Calculated properties

Formula; Symmetry; Theory; Remark; Energy relative to the composition-weighted average of TiFeS2 and CrFeS2 in their P-3m1 forms [meV per atom]
CrFe2S4Ti; P2/m; SevenNet-l3i5 (machine-learned potential); doubtful: it relaxed to a cell whose proportions differ from the given one's by over 8%; 9.590